MgHg2ZnTe4 (space group Pmm2, orthorhombic)
functional: B3LYP
calculated Eg (direct): 1.395 eV

TiW2CrN2 (space group P4mm, tetragonal)
functional: PBEsol+DMFT
largest lasting magnetic moment of any d shell in the paramagnetic regime: 0.037 μ_B
largest instantaneous d-shell magnetic moment: 1.797 μ_B
quasiparticle mass enhancement: 1.076

ZnAt2 (space group P63mc)
functional: rev-vdW-DF2
V/N: 34.9 Å³/atom

Ru4NiAl5 (space group C2/m), on the lattice of Ru4NiSi5
functional: DFT (LDA)
density of states within about 0.2 eV of the Fermi energy: 0.479 states/eV per atom

TaCu5 (space group P-62m, hexagonal)
functional: ADP (force field)
remark: doubtful: it relaxed to a cell whose proportions differ from the given one's by over 8%
lowest Γ-point phonon frequency excluding acoustic modes (imaginary reported as negative): 102.8 cm⁻¹

In3B2AsSb4 (space group Imm2, orthorhombic)
functional: DFT-r2SCAN
reflectance R at λ = 589 nm: 38.41 %
RI at 589 nm: 3.774
k at 589 nm: 1.311
RI at 193 nm: 0.984
k at 193 nm: 2.336

VSn4 (space group I-42m, tetragonal)
functional: DFT-PBEsol
magnetic moment: 0.00 μ_B/atom

MgPd4Pt4 (space group I4/mmm, tetragonal)
functional: PET-OMat-S (machine-learned potential)
incompressibility: 180 GPa

Ir3RhCo6 (space group P3m1)
functional: PBEsol+DMFT
largest lasting magnetic moment of any d shell in the paramagnetic regime: 0.904 μ_B
largest instantaneous d-shell magnetic moment: 1.674 μ_B
quasiparticle mass enhancement: 2.067

CdZnS2 (space group P3m1, trigonal), biaxially strained by +2% in the (0001) plane, cell otherwise fixed
functional: DFT-PBEsol
conduction-band effective mass: 0.14 mₑ

LuZrN2 (space group P4/mmm, tetragonal)
functional: PET-OMat-S (machine-learned potential)
lowest Γ-point phonon frequency excluding acoustic modes (imaginary reported as negative): 170.1 cm⁻¹

C4Se6 (space group P2_1/c, monoclinic), under 1 GPa pressure
functional: rVV10
V/N: 21.1 Å³/atom